[r2SCAN+rVV10] orthorhombic Al4Co2Cs3F21 (C2221, no. 20): density = 4.02 g/cm³, energy above competing phases = 27 meV/atom, cohesive energy = 4.83 eV/atom
[DFT (PBE)] tetragonal calcium tetrafluoroberyllate (I41/a, no. 88): computed least direct gap = 7.92 eV
[r2SCAN meta-GGA] Sr2FeMoO6 (I4/m): largest atomic moment = 3.74 μB, magnetisation = 0.38 T, size of the spin polarisation at Fermi level = 100 %, lead of parallel spins over the best other order = 123 meV per magnetic atom [expt.: saturation magnetisation = 0.25 T (298 K)]
[r2SCAN+rVV10] tetragonal S2TaTi3 (P4mm, no. 99): density = 6.61 g/cm³, energy above competing phases = 158 meV/atom, cohesive energy = 5.91 eV/atom, states at Fermi level = 0.77 per eV per atom
[r2SCAN meta-GGA] K2CoH7 (P3m1), no spin: energy of formation = -0.19 eV per atom
[r2SCAN+D4] orthorhombic tungstic oxide (P212121, no. 19): net moment = 0.00 μB per atom
[r2SCAN+U] orthorhombic yttrium orthoniobate (Ima2, no. 46): net moment = 0.00 μB per atom
[r2SCAN meta-GGA] trigonal Br2Eu2P (P-3m1, no. 164): computed band gap = 0.00 eV
[r2SCAN meta-GGA] hexagonal B2K3O12Ta3 (P-62m, no. 189): shear modulus = 64.9 GPa, Young's modulus = 172 GPa
[r2SCAN meta-GGA] KYSe2 (P63/mmc): density = 4.08 g/cm³, energy above competing phases = 6 meV/atom, cohesive energy = 4.56 eV/atom
[r2SCAN+rVV10] tetragonal Cu2NaO4Y (P4/mmm, no. 123): volume = 11.3 Å³ per atom
[r2SCAN meta-GGA] PtCuZn (I4mm): density = 13.53 g/cm³, cohesive energy = 4.01 eV/atom, states at Fermi level = 0.23 per eV per atom
[r2SCAN linear response] tetragonal FeLiSe2 (I-42d, no. 122): magnon bandwidth by linear response = 162 meV, Curie-Weiss temperature by linear response = -1194 K, magnon speed by linear response = 65.9 km/s
[HSE06 hybrid DFT] NaLaTi2O6 (R32): volume = 11.4 Å³ per atom
[HSE06 hybrid DFT] orthorhombic B2BeC2 (Imm2, no. 44): computed least direct gap = 1.61 eV
[DFT (PBE)] CsInSe2 (C2/c): net moment = 0.00 μB per atom
[r2SCAN meta-GGA] tetragonal Co4Ni (P4/mmm, no. 123): shear modulus = 67 GPa, Young's modulus = 181 GPa
[DFT (PBE)] NaVH5 (P4/nmm): net moment = 0.00 μB per atom
[DFT (PBEsol)] tetragonal F5KMo2N2 (I4/mmm, no. 139): width of the frontier d band = 1.62 eV, strongest hopping in the frontier d bands = 0.189 eV, dimensions in which the strong hoppings join the ions = 2, spread of the frontier d orbitals' levels = 0.00 eV
[r2SCAN meta-GGA] UIrPtAlSi (P4/nmm): density = 12.85 g/cm³, cohesive energy = 6.32 eV/atom, states at Fermi level = 0.712 per eV per atom
[r2SCAN+U] Rb2Fe2O5 (C2/m): density = 4.46 g/cm³, energy above competing phases = 119 meV/atom
[r2SCAN meta-GGA] Ba2Mo5O8N (P4/mmm): volume = 12.7 Å³ per atom
[PBEsol+DMFT at 600 K with a fixed double counting, paramagnetic] Mn2FeZn (P4/nmm), double counting: fixed, kelvin: 600: paramagnet's gap by DMFT = 0.0 eV, paramagnet's largest lasting local moment along one axis by DMFT = 3.3 μB, largest instantaneous local moment along one axis by DMFT = 3.55 μB
[r2SCAN meta-GGA] rhombohedral KO8Pt3Rh (R-3m, no. 166): computed band gap = 1.78 eV
[HSE06 hybrid DFT] orthorhombic Ba2Cu2HgLa2O10Si (Fmm2, no. 42): computed least direct gap = 2.80 eV
[r2SCAN meta-GGA] trigonal Fe5O9Pb2 (P-3m1, no. 164): largest atomic moment = 3.67 μB, magnetisation = 0.00 T, size of the spin polarisation at Fermi level = 0.0 %, lead of parallel spins over the best other order = -198 meV per magnetic atom
[r2SCAN+U] trigonal CdF9Ni2 (P3, no. 143): net moment = 0.25 μB per atom
[diffusion Monte Carlo on cohesion (with LDA's fixed nodes, against r2SCAN+rVV10)] B3 beryllium telluride: correction by diffusion Monte Carlo to the cohesive energy = -0.26 eV per atom
[r2SCAN+U] monoclinic Cs2F3Mn (C2/m, no. 12): net moment = 0.00 μB per atom
[r2SCAN+rVV10] monoclinic Ca2Cl8Zr (P21/c, no. 14): volume = 25.4 Å³ per atom
[r2SCAN+U] Ca2FeSbO6 (P21/c): energy of formation = -2.47 eV per atom
[r2SCAN meta-GGA] monoclinic Li4S7Sb2 (C2, no. 5): density = 2.66 g/cm³, energy above competing phases = 70 meV/atom, cohesive energy = 3.25 eV/atom